Computed values

(111)-oriented CoSi₂ with a bare surface ending in the atomic planes Si, Co, Si, surface Co atom (bonded to 7 Si, and to Al of the adsorbate; 0.5 Å below the adsorbate-free surface's top heavy atom) beside reacted AlMeCl2 (split into AlCl2 (on Co) and CH3 (on Si)), at a coverage of 0.91/nm² by r2SCAN ΔSCF on r2SCAN+rVV10 geometries (remark: its lab check passed, but had no case like this; its calibration, in a metal, may not carry over; other products may be lower) → Co 2p3/2 core-level binding energy (CLBE, Fermi-level reference, aligned to one measured peak) 778.49 eV
isolated Ir adatom at the B-type step (triangular microfacet) on Al(111) by r2SCAN+rVV10 (remark: the adatom is metastable, as it's lower once it enters or rearranges the surface) → E_step − E_terrace (adatom at the lower step edge) -1.543 eV
bare (100) face of diamond, reconstructed 2×1 with symmetric dimers, C atom (in C2H3O2; bonded to 3 H and C) of reacted acetic acid (split into C2H3O2 (on C) and H (on C)), at a coverage of 0.99/nm² by PBEsol ΔSCF on r2SCAN+rVV10 geometries (remark: not checked against measurements; other products may be lower) → C 1s core-level shift with respect to C bound to 3 H and another C in gaseous AcOH -1.23 eV
Mo(110), with half a layer of O in threefold hollows (2×1), one impact of a neutral 25 eV Kr atom, incident along the normal, on a line that passes 0.97 Å from Mo 0.1 Å below the top and 1.70 Å from Mo at the top, slab at 0 K by RPBE molecular dynamics (remark: not checked against measurements; one trajectory, not a mean) → broken-bond count in the slab among the atoms that remain, after relaxation 1, count of newly formed bonds among the remaining slab atoms after relaxation 1
bare β-Ga2O3(010), C atom (in C4H12N2Si; bonded to 3 H and N; C-N 1.49 Å; one of 3 alike) of reacted SiH(NMe2)3 (split into C4H12N2Si (on Ga and O), H (on Ga) and C2H6N (on Ga)), coverage 0.73 per nm² by r2SCAN ΔSCF on r2SCAN+rVV10 geometries (remark: its lab check passed, but had no case like this; the surface is metastable, as it has a lower form; other products may be lower) → BE(C 1s) relative to E_vac of the surface prior to adsorption (single-line experimental calibration) 291.42 eV
HfSiO₄ in the amorphous state, reaction Si-O + CH3OH → Si-OCH3 + H-O of one molecule with one Si-O bond, at a representative 1.66 Å Si–O bond, with the attacked Si coordinated by 4 O, and the leaving O by 1 Si and 2 Hf at 100° and 101° to that bond by r2SCAN+rVV10 (remark: a learned potential made the glass; the highest of 2 saddles; a higher saddle may lie on the way) → ΔE_ZPE at the TS (vs. free gas + empty glass) 0.02 eV
reaction TaBr5(g) + H2(g) + NH3(g) → TaN(s) + 5 HBr(g) by rev-vdW-DF2 (remark: this method missed its lab check, putting depositions too far uphill) → E_elec(products) − E_elec(reactants) 2.13 eV, free energy of reaction, ΔGr, at 200 °C and a partial pressure of 1 bar for each gas 0.58 eV, free energy of reaction, ΔGr, at 300 °C and a partial pressure of 1 bar for each gas 0.33 eV, free energy of reaction, ΔGr, at 400 °C and a partial pressure of 1 bar for each gas 0.08 eV
cubic yttrium oxide (Ia-3), silicon-for-yttrium substitution (Si(Y)), charge 0, spin 1/2, on the Y site with 6 O at a mean 2.28 Å, about C1 symmetry, nucleus: Y with 6 O at 2.20 to 2.65 Å, with the most spin by HSE06 (remark: hardly checked against measurements for such a metal; this charge is never the stable one; the orbital term is left out, and may be large; the isotropic part lacks core polarization) → ⁸⁹Y isotropic hyperfine coupling constant -79.8 MHz, anisotropic ⁸⁹Y hyperfine parameter b (A∥ = a + 2b) -4.23 MHz
ordered Mg₀.₂₅Zn₀.₇₅Se (P-43m), arsenic-for-zinc substitution (As(Zn)), alloy with an ordered atomic arrangement by HSE06 (remark: the host's gap may be too narrow) → E(+/0) - E_VBM 1.78 eV, E_CBM - E(+/0) 0.86 eV, E(0/-) - E_VBM 2.30 eV, E_CBM - E(0/-) 0.33 eV
Ti₂CN (I4₁/amd), bismuth-for-carbon substitution (Bi(C)), alloy with an ordered atomic arrangement by r2SCAN (remark: not checked against measurements) → heat of solution of bismuth (references: bulk Bi, diamond-phase carbon) 10.60 eV
clean AlN(11-20) surface, reaction GeH4(g) → GeH3* + H* (dissociative adsorption; GeH3 goes to the N atom and H to the Al atom) at two bonded surface atoms (bare Al and bare N), 1.07 nm² supercell by RPBE//r2SCAN+rVV10 (remark: r2SCAN+rVV10 missed its lab check on barriers) → transition-state energy above the adsorbed reactants 0.63 eV, TS energy relative to isolated reactants 0.66 eV, reverse activation barrier Ea,r 0.99 eV
rearranged form of amorphous SiO2 with OH, then modified (added HF: 0.7 per nm²), recoil ejection of SiF(OH) from the surface, kick along the outward normal to the group SiF(OH) as a whole, which has 2 Si-O bonds to the surface and whose Si lies 2.58 Å below the highest atom, 1.45 nm² cell at 0 K by r2SCAN molecular dynamics (remark: not checked against measurements; a learned potential made the glass) → residual outward E_trans of escaped SiFO(OH) (est., E_recoil = 15.68 eV) 0.44 eV